First-principles data

When Cd4TeS3 in P-43m, No. 215 is calculated with DFT (PBE) (remark: doubtful: it includes the strain energy of another functional's geometry), the CdTe–CdS mixing energy (F-43m endmembers as reference) is 31.40 meV atom⁻¹.